Computed values

When an antimony dopant on a gallium site in cubic gallium phosphide (charge -1, spin 1/2, about C3v symmetry, nucleus: P with 3 Ga at 2.33 to 2.34 Å, 2.99 Å from the atom with the most spin) is calculated with PBEsol on HSE06 geometries (remark: the isotropic part lacks core polarization; in a test radical the isotropic part was over 25% off the all-electron value), the isotropic ³¹P hyperfine coupling a is 448 MHz and the axial ³¹P hyperfine coupling b (A∥ = a + 2b) is 26.0 MHz.